[HSEsol] KMnF3 (potassium manganese fluoride) (#123), using the KFeF3 cell parameters: computed E_g = 3.56 eV